Task: estimate the DFT-r2SCAN result for B_{As} in aluminum arsenide (AlAs) (q = -2).
Answer: d(B–Al) for the 4 closest Al atoms 2.07 Å and stretching force constant between boron and each of its 4 nearest aluminum atoms 8.3 eV/Å²